DFT results

SevenNet-l3i5 (machine-learned potential) run on Pr3AlC (praseodymium aluminum carbide) (Pm-3m, No. 221) finished: mean atomic volume = 27.3 Å³/atom
DFT (PBEsol) run on Ta-W-Mo compound TaW2Mo (Pmmm, No. 47) finished: wavenumber of the lowest-lying optical phonon at the Brillouin zone centre (negative if imaginary) = 144.1 cm⁻¹
MACE-MPA-0 (machine-learned potential) run on Nb2TiVO8 (niobium titanium vanadium oxide) (Cm, No. 8), +1.5% uniaxial strain parallel to [010] finished: mean atomic volume = 13.5 Å³/atom
DFT (PBEsol) run on Al2AsSb (Pmn21), -3% uniaxial strain along [010] finished: a-axis lattice constant = 4.195 Å, b-axis length = 8.147 Å, lattice constant c = 5.982 Å, ρ = 4.072 g/cm³, mean nearest-neighbour (NN) spacing = 2.495 Å, distance from antimony to the closest atom in its first coordination shell = 2.633 Å
r²SCAN+D3(BJ) run on Pb2CaI6 (lead calcium iodide) (P3m1, No. 156), biaxial ε_∥ = -0.75%, (0001) plane finished: hole effective mass m_h* harmonically averaged over directions = 0.963 m₀
rigid-ion Morse (force field) run on MgZnO2 (Pmn21) finished: bulk modulus B_0 = 121 GPa
r2SCAN meta-GGA run on Pt3NiAl4 (R3) finished: wavenumber of the lowest-lying optical phonon at the Brillouin zone centre (negative if imaginary) = 99.09 cm⁻¹
DFT-LDA run on GdAgGe (gadolinium silver germanide) (P-62m, No. 189) finished: magnetic moment = 2.34 μ_B/atom
MACE-MPA-0 (machine-learned potential) run on Hf2VN3 (hafnium vanadium nitride) (I4/mmm, No. 139) finished: wavenumber of the lowest-lying optical phonon at the Brillouin zone centre (negative if imaginary) = 96.57 cm⁻¹
DFT (PBEsol) run on Mg2Mn3AlSe8 (magnesium manganese aluminum selenide) (R-3m, No. 166), (11-20)-plane biaxial strain: +2%, cell clamped out of plane finished: mean nearest-neighbour (NN) spacing = 2.578 Å, distance from manganese to the closest atom in its first coordination shell = 2.574 Å, maximum first-shell bond length around manganese = 2.591 Å
PET-MAD-S 1.6 (machine-learned potential) run on ordered Hf0.5Zr0.5N (P-6m2, No. 187), biaxial ε_∥ = -2.4%, (0001) plane finished: energy difference ΔE with respect to the unstrained lattice = 22.69 meV per atom, average in-plane stress (tensile positive) = -13.76 GPa
B3LYP run on MgLa2GeO6 (P4/mmm, No. 123) finished: calculated band gap = 4.99 eV